Calculated properties

Ba3YN3 [R3m] was studied in r²SCAN, where its density equals 5.26 g/cm³, its energy above competing phases equals 173 meV/atom, its cohesive energy equals 4.35 eV/atom and its states at Fermi level equals 0.45 per eV per atom.